Simulation summary

crystal	space group	theory	computed E_gap [eV]
ZnGe2S3	Imm2, orthorhombic	HSE06	2.37